First-principles data

compound; case; theory; average bond length of Hf in the domain interior [Å]; average bond length of Hf at the domain wall [Å]; mean bond length about Hf atoms at the energy maximum along the wall-migration path [Å]
180° domain wall on (010) in polar orthorhombic (Pca21) HfO2; with the tetragonal pattern reversed and the polar layers shifted by half a cell, at -1% biaxial strain across the polar axis; r²SCAN+rVV10; 2.134; 2.135; 2.176